First-principles data

1. gaseous [BMe2F]2: PBE0-D3(BJ) μ 0.03 D, highest occupied molecular orbital (HOMO) energy -8.64 eV, calculated HOMO-LUMO energy gap 8.41 eV, zero-point vibrational correction 418.8 kJ/mol, S°_298 484 J/(mol K), harmonic frequency of the mode with the highest IR intensity 1335 cm⁻¹
2. the aqueous cleavage of the Si-Ge bond of Si(GeH3)(OH)2-GeH3 (a cluster model of SiGe) by water (helped by F⁻), 3 further explicit waters, etchant at 1 mol/L, direct path with no adduct: r²SCAN-D4/SMD//B3LYP-D4 (remark: this method missed its lab check) relative Gibbs energy of the pre-reactive complex (25 °C, separated reactants as zero) 4.0 kJ/mol, Gibbs free energy ΔG of transition state 1 (where Si–O forms, Si–Ge breaks and H is transferred) relative to the reactants at infinite separation at 25 °C 53.1 kJ/mol, free energy at 25 °C of the bond-cleaved intermediate with a new group on the centre, relative to the isolated reactants 12.7 kJ/mol, relative Gibbs energy of TS2 (hydrogen transfer, 25 °C, separated reactants as zero) 10.2 kJ/mol, relative free energy of the product complex (PC) at 25 °C, with the sum of the isolated reactants set to zero -87.2 kJ/mol
3. amorphous InGaZnO4 of low density (5.24 g/cm³), In atom (bonded to 5 O; 3.95 Å from the defect) at an O vacancy holding one H (charge +1; as H on metal; the missing O was bonded to 2 Ga and 1 Zn; nearest metals Ga at 1.7 Å, Zn at 1.8 Å, Ga at 2.8 Å, Zn at 3.4 Å and Ga at 3.7 Å): r²SCAN (remark: not checked against measurements; a learned potential made the glass; the structure isn't a minimum in HSE06; includes a lasting rearrangement of the glass; without the cell's charged background, about 0.2 eV higher per unit of positive charge; with the core hole its sign may differ) In 1s binding energy shift in the initial-state approximation, relative to the In mean in the pristine film -0.14 eV, In 1s BE shift (initial state only, same atom, defective minus pristine) -0.02 eV
4. a 5-atom Pt cluster on bare α-Al2O3(0001), unreacted with the surface: r²SCAN+rVV10 (remark: this method missed its lab check; the flat form isn't level) energy of the heaped or upright form less the flat-lying form 0.09 eV